## bare In0.5Ga0.5As(110), S atom (in F3S, which has no bond to the surface; bonded to 3 F) of reacted SF6 (split into F3S (with no bond to the surface), F (on In), F (on As) and F (on Ga)), coverage 0.69 per nm²
r²SCAN ΔSCF on r²SCAN+rVV10 geometries results
remark: not checked against measurements; the alloy is an ordered stand-in; other products may be lower
initial-state S 2p3/2 chemical shift referenced to S bonded to 6 F atoms in the free SF6 molecule: -2.67 eV

## 2×1-reconstructed Si(100) slab with both atoms of every dimer singly F-terminated, S atom (in F4S, which has no bond to the surface; bonded to 4 F) of reacted SF6 (split into F4S (with no bond to the surface) and 2 × F (on Si)), adsorbate coverage of 0.85 per nm²
r²SCAN ΔSCF on r²SCAN+rVV10 geometries results
remark: not checked against measurements; other products may be lower
initial-state S 2p3/2 chemical shift referenced to S bonded to 6 F atoms in the free SF6 molecule: -2.38 eV